In4CdAs4Se (R3m) by r2SCAN+rVV10 → r2SCAN phonon thermal conductivity in the a direction at 300 K from Boltzmann transport theory 10.49 W m⁻¹ K⁻¹, κ_L along b at 300 K (r2SCAN, phonon BTE) 10.49 W m⁻¹ K⁻¹, c-axis lattice thermal conductivity at 300 K from the Boltzmann transport equation with r2SCAN 7.99 W m⁻¹ K⁻¹, Λ at κ_cum/κ_L = 0.5 (r2SCAN phonon BTE, 300 K) 172.2 nm, isotropic average of the lattice thermal conductivity tensor at 300 K without isotopic disorder (phonon Boltzmann equation, r2SCAN meta-GGA) 9.72 W m⁻¹ K⁻¹, τ_4ph⁻¹/τ_tot⁻¹ for heat-carrying modes (r2SCAN-BTE, T = 300 K) 24.0 %